First-principles data

ωB97M-V/SMD//B3LYP-D4 run on first transition state of Ge-Si bond breaking in the aqueous etching of SiGe by HF (modeled with the GeH2(SiH3)-SiH3 cluster), 1 further explicit water, etchant at 1 mol/L, direct path with no adduct; at this point: Ge-F forms, Ge-Si breaks and H transfer finished: Wiberg bond index of the Ge–Si bond to the leaving group = 0.29, IAO partial charge of the central Ge = 0.60 e, charge of the departing Si atom in the intrinsic atomic orbital basis = -0.14 e, Ge-F Wiberg bond order (forming bond) = 0.45